Formula	Symmetry	Theory	Result
Ba5Au	Cm, monoclinic	DFT-r2SCAN	Ba-5d N(EF) per eV per Ba atom 0.48; Au-5d N(EF) per eV per Au atom 0.012
Rh2FeSi	Cmcm, orthorhombic	DFT-r2SCAN	Rh-4d N(EF) per eV per Rh atom 0.35; Fe-3d N(EF) per eV per Fe atom 0.78; Si-3p N(EF) per eV per Si atom 0.14